Calculated properties

* InGaZnO4 (amorphous), O atom (bonded to 1 In, 1 Ga and 1 Zn; 3.40 Å from the defect) at an O vacancy holding one H (charge +1; as H on metal; the missing O was bonded to 1 In, 2 Ga and 1 Zn; nearest metals Zn at 2.0 Å, Ga at 2.2 Å, In at 2.3 Å, Zn at 3.3 Å and Ga at 3.4 Å): r²SCAN (remark: not checked against measurements; a learned potential made the glass; includes a lasting rearrangement of the glass; without the cell's charged background, about 0.2 eV higher per unit of positive charge; with the core hole its sign may differ) initial-state O 1s binding-energy shift (relative to its element's mean in the defect-free film) -0.13 eV, initial-state O 1s binding-energy shift (relative to the same atom without the defect) 0.07 eV